First-principles data

With GGA-PBEsol, we obtain for orthorhombic ordered Sn0.5Si0.5HfO4 (space group Immm) a unit-cell parameter a of 6.158 Å, a b of 6.590 Å and a lattice constant c of 6.592 Å.